Calculated properties

DFT (r2SCAN) run on Sc4PdNi3 (R-3m), -1% biaxial strain in the (0001) plane finished: density of states within about 0.2 eV of the Fermi energy = 0.652 states/eV per atom, energy relative to the unstrained structure = 2.070 meV/atom, mean in-plane normal stress in the tension-positive convention = -1.947 GPa
MVS run on CoCsS2 (R3m) (remark: doubtful) finished: electron band mass = 0.65 m₀